## hexagonal La (0001) on top of rock-salt InTe (111)
r2SCAN+rVV10 results
ideal work of separation: 1.96 J/m²
minimum distance across the interface d$_{min}$: 2.94 angstrom
contact potential across the interface: -1.60 eV

## hexagonal MoS$_2$ (0001) on top of rhombohedral ZnPtF$_6$ (01-12)
r2SCAN+rVV10 results
ideal work of separation: 0.220 J/m²
minimum distance across the interface d$_{min}$: 2.85 angstrom
potential step due to the interface dipole: -0.922 eV

## fcc Co (111) on top of hexagonal Hf (0001)
r2SCAN+rVV10 results
ideal work of separation: 4.89 J/m²
minimum distance across the interface d$_{min}$: 2.46 angstrom
contact potential across the interface: 0.708 eV

## cubic RbBr (100) on top of cubic Si (100)
r2SCAN+rVV10 results
ideal work of separation: 0.259 J/m²
minimum distance across the interface d$_{min}$: 2.41 angstrom
potential step due to the interface dipole: -1.40 eV

## hexagonal HfB$_2$ (0001) on top of cubic Yb (100)
r2SCAN+rVV10 results
ideal work of separation: 3.95 J/m²
minimum distance across the interface d$_{min}$: 2.53 angstrom

## Cu(001) on Ca-ended CaSnO3(010) (orthorhombic perovskite structure)
r2SCAN+rVV10 results
remark: this method failed a lab check: a work of adhesion's change between two substrates
ideal work of separation: 1.04 J/m²
W$_{ad}$ (capped at 2γ_metal): 1.04 J/m²
θ$_c$: 119 °

## hexagonal TaS$_2$ (0001) on top of orthorhombic SrCO$_3$ (100)
r2SCAN+rVV10 results
remark: this method failed a lab check: work of separation
ideal work of separation: 0.299 J/m²

## tetragonal MoSi$_2$ (101) on top of trigonal CuScS$_2$ (11-20)
r2SCAN+rVV10 results
remark: this method failed a lab check: work of separation
ideal work of separation: 1.46 J/m²

## Ia-3 Mg3P2(110) on F-43m InP(110)
r2SCAN+rVV10 results
ideal work of separation: 1.65 J/m²
minimum distance across the interface d$_{min}$: 2.48 angstrom
potential step due to the interface dipole: -0.601 eV

## orthorhombic ScAlN$_2$ (100) [wurtzite (11-20)] on top of hexagonal InN (10-10)
r2SCAN+rVV10 results
ideal work of separation: 2.06 J/m²
minimum distance across the interface d$_{min}$: 1.94 angstrom
potential step due to the interface dipole: 0.385 eV

## cubic HfN (100) on top of tetragonal Rb$_2$HgO$_2$ (001)
r2SCAN+rVV10 results
remark: this method failed a lab check: work of separation
ideal work of separation: 1.53 J/m²

## cubic GeTe (100) on top of wurtz-stannite Cu$_2$CdSiSe$_4$ (010)
r2SCAN+rVV10 results
ideal work of separation: 0.328 J/m²
minimum distance across the interface d$_{min}$: 2.41 angstrom
potential step due to the interface dipole: 0.0561 eV

## rhombohedral Th$_3$N$_4$ (0001) on top of hexagonal MoTe$_2$ (0001)
r2SCAN+rVV10 results
ideal work of separation: 0.477 J/m²
minimum distance across the interface d$_{min}$: 3.31 angstrom
potential step due to the interface dipole: -0.134 eV

## tetragonal Mo$_5$Si$_3$ (100) on top of bcc Mo (100)
r2SCAN+rVV10 results
ideal work of separation: 4.98 J/m²
minimum distance across the interface d$_{min}$: 2.45 angstrom
contact potential across the interface: 0.550 eV

## fcc Ag (111) on top of hexagonal Na$_3$P (10-10), coincidence cell 2
r2SCAN+rVV10 results
remark: this method failed a lab check: work of separation
ideal work of separation: 0.680 J/m²

## cubic CoSi$_2$ (110) on top of β-Ba$_2$TiO$_4$ (10-1)
r2SCAN+rVV10 results
remark: this method failed a lab check: work of separation
ideal work of separation: 1.40 J/m²

## bcc Li (110) on top of hexagonal Co (10-10), coincidence cell 4
r2SCAN+rVV10 results
ideal work of separation: 2.27 J/m²
minimum distance across the interface d$_{min}$: 2.46 angstrom
contact potential across the interface: -1.51 eV

## cubic CdTe (110) on top of tetragonal ZnGeP$_2$ (110)
r2SCAN+rVV10 results
ideal work of separation: 0.548 J/m²
minimum distance across the interface d$_{min}$: 2.45 angstrom
potential step due to the interface dipole: -0.618 eV

## tetragonal CuGaS$_2$ (110) on top of tetragonal Rb$_2$CaH$_4$ (001)
r2SCAN+rVV10 results
ideal work of separation: 0.459 J/m²
minimum distance across the interface d$_{min}$: 1.58 angstrom
potential step due to the interface dipole: 1.55 eV

## zinc-blende ZnTe (110) on top of tetragonal CdSiAs$_2$ (101)
r2SCAN+rVV10 results
ideal work of separation: 0.443 J/m²
minimum distance across the interface d$_{min}$: 2.35 angstrom
potential step due to the interface dipole: 0.0424 eV

## cubic CdSe (100) on top of cubic SrTiO$_3$ (100)
r2SCAN+rVV10 results
ideal work of separation: 0.667 J/m²
minimum distance across the interface d$_{min}$: 2.18 angstrom
potential step due to the interface dipole: 2.03 eV

## orthorhombic SrBi$_2$Ta$_2$O$_9$ (100) on top of tetragonal BaTiO$_3$ (100)
r2SCAN+rVV10 results
ideal work of separation: 1.61 J/m²
minimum distance across the interface d$_{min}$: 1.87 angstrom
potential step due to the interface dipole: 1.59 eV

## cubic Y$_2$O$_3$ (110) on top of orthorhombic GeAsSe (001)
r2SCAN+rVV10 results
ideal work of separation: 0.393 J/m²
minimum distance across the interface d$_{min}$: 2.84 angstrom
potential step due to the interface dipole: -0.487 eV

## Cmcm Hf3AlN(001) on Cmcm Ta3N5(001)
r2SCAN+rVV10 results
remark: this method failed a lab check: work of separation
ideal work of separation: 3.49 J/m²

## Pbam Ti9Se2(010) on Im-3m W(110)
r2SCAN+rVV10 results
ideal work of separation: 3.40 J/m²
minimum distance across the interface d$_{min}$: 2.51 angstrom
contact potential across the interface: -0.956 eV

## C2/m Ni3Sn4(100) on P42/mnm MoO2(100)
r2SCAN+rVV10 results
ideal work of separation: 1.18 J/m²
minimum distance across the interface d$_{min}$: 1.83 angstrom
contact potential across the interface: -1.97 eV

## cubic Ar (100) on top of cubic BaTe (100)
r2SCAN+rVV10 results
ideal work of separation: 0.104 J/m²
minimum distance across the interface d$_{min}$: 3.58 angstrom
potential step due to the interface dipole: -0.145 eV

## P21/m HfS3(001) on P41212 SiO2(001), fit 2
r2SCAN+rVV10 results
ideal work of separation: 0.560 J/m²
minimum distance across the interface d$_{min}$: 1.95 angstrom
potential step due to the interface dipole: -2.31 eV

## orthorhombic CaAg (010) on top of cubic Mg$_2$Ge (111)
r2SCAN+rVV10 results
remark: this method failed a lab check: work of separation
ideal work of separation: 1.09 J/m²

## orthorhombic Ni$_3$B (010) on top of bcc W (110), coincidence cell 2
r2SCAN+rVV10 results
ideal work of separation: 5.66 J/m²
minimum distance across the interface d$_{min}$: 2.36 angstrom
contact potential across the interface: -0.135 eV

## cubic SrPd$_2$ (100) on top of cubic SrMg (110), coincidence cell 2
r2SCAN+rVV10 results
ideal work of separation: 2.03 J/m²
minimum distance across the interface d$_{min}$: 2.57 angstrom
contact potential across the interface: 0.900 eV

## orthorhombic CaZrO$_3$ (100) on top of cubic PbTe (110)
r2SCAN+rVV10 results
ideal work of separation: 0.602 J/m²
minimum distance across the interface d$_{min}$: 2.37 angstrom
potential step due to the interface dipole: -0.530 eV